Computed values

Task: estimate the r²SCAN result for CoFe6Si (R3m).
Answer: computed band gap 0.00 eV